monoclinic Y$_{5}$In (space group No. 8) / r2SCAN meta-GGA / average Bader volume per Y atom: 28.6 Å3 / average Bader volume per In atom: 40.8 Å3
Y4RuBi (space group C2/c) / r2SCAN meta-GGA / average Bader volume per Y atom: 22.5 Å3 / average Bader volume per Ru atom: 34.4 Å3 / average Bader volume per Bi atom: 47.9 Å3
monoclinic MgPd$_{8}$As$_{2}$ (space group No. 8) / r2SCAN meta-GGA / average Bader volume per Mg atom: 5.8 Å3 / average Bader volume per Pd atom: 17.1 Å3 / average Bader volume per As atom: 14.2 Å3
tetragonal V$_{2}$MnFe (space group No. 123) / r2SCAN meta-GGA / average Bader volume per V atom: 11.4 Å3 / average Bader volume per Mn atom: 14.8 Å3 / average Bader volume per Fe atom: 15.4 Å3
orthorhombic Na$_{2}$CuF$_{5}$ (space group No. 44) / r2SCAN meta-GGA / average Bader volume per Na atom: 9.1 Å3 / average Bader volume per Cu atom: 6.8 Å3 / average Bader volume per F atom: 16.7 Å3
orthorhombic MgCdCo$_{2}$F$_{8}$ (space group No. 65) / r2SCAN+U / average Bader volume per Mg atom: 4.5 Å3 / average Bader volume per Cd atom: 14.1 Å3 / average Bader volume per Co atom: 9.5 Å3 / average Bader volume per F atom: 13.8 Å3
orthorhombic K$_{2}$Ag$_{2}$SiS$_{4}$ (space group No. 70) / r2SCAN meta-GGA / average Bader volume per K atom: 21.7 Å3 / average Bader volume per Ag atom: 23.4 Å3 / average Bader volume per Si atom: 5.9 Å3 / average Bader volume per S atom: 31.1 Å3
monoclinic La$_{4}$IrNSe$_{2}$ (space group No. 10) / r2SCAN+rVV10 / average Bader volume per La atom: 22.1 Å3 / average Bader volume per Ir atom: 31.4 Å3 / average Bader volume per N atom: 19.1 Å3 / average Bader volume per Se atom: 32.5 Å3
trigonal SrZnPdF$_{6}$ (space group No. 149) / r2SCAN meta-GGA / average Bader volume per Sr atom: 17.8 Å3 / average Bader volume per Zn atom: 8.5 Å3 / average Bader volume per Pd atom: 15.2 Å3 / average Bader volume per F atom: 15.6 Å3
triclinic Fe(SeO$_{4}$)F (space group No. 2) / r2SCAN+U / average Bader volume per Fe atom: 7.4 Å3 / average Bader volume per Se atom: 8.0 Å3 / average Bader volume per O atom: 15.8 Å3 / average Bader volume per F atom: 14.3 Å3
RbBiBr4 (space group C2/c) / r2SCAN+rVV10 / average Bader volume per Rb atom: 30.1 Å3 / average Bader volume per Bi atom: 22.2 Å3 / average Bader volume per Br atom: 41.6 Å3
triclinic C$_{14}$H$_{22}$Cl$_{4}$N$_{2}$NiO$_{10}$ (space group No. 2) / r2SCAN+rVV10 / average Bader volume per N atom: 11.5 Å3 / average Bader volume per H atom: 4.7 Å3 / average Bader volume per Ni atom: 8.8 Å3 / average Bader volume per C atom: 8.1 Å3 / average Bader volume per O atom: 16.3 Å3 / average Bader volume per Cl atom: 28.7 Å3